formula  system  functional  remark  free-energy increase ΔG at 25 °C between the two states identified by ωB97M-V as setting the barrier [kJ/mol]
the aqueous cleavage of the Sn-O bond of SnF3-OSi(OH)3 (a cluster model of a silicate of Sn) by F⁻  3 further explicit waters, etchant at 1 mol/L, a path on which the metal first binds the new group  B3LYP-D4/C-PCM  this method missed its lab check; rough, as its top isn't a saddle; the metal has fewer neighbors than in many solids, so may react far more easily than its film; the metal may hold too few waters; ωB97M-V's barriers on metals are below measured ones; forms with a further bridge, which can be much lower, were left out  68.6
F⁻-mediated splitting of GeH(SiH<sub>3</sub>)<sub>2</sub>-OH (SiGe model cluster) at its Ge–O bond under aqueous conditions  associative attack at 1 molar etchant, with 3 more water molecules included explicitly  B3LYP-D4/C-PCM  this method missed its lab check; rough, as its top isn't a saddle  87.3